formula	system	theory	remark	average Born effective charge of Nb along the a axis [e]	average Born dynamical charge of Nb along b [e]	mean Born effective charge Z*_cc of Nb [e]	average Born effective charge of Ga along the a axis [e]	average Born dynamical charge of Ga along b [e]	mean Born effective charge Z*_cc of Ga [e]
perovskite BaZrO3 with 1 Ga for Zr and 1 Nb for Zr in 8 formula units	lowest arrangement found, stress-free, space group C2/m, pseudocubic axes a ≤ b ≤ c	PBEsol on r2SCAN+rVV10 geometries	not checked against measurements; its symmetry isn't settled	7.36	7.36	6.64	3.94	3.94	4.32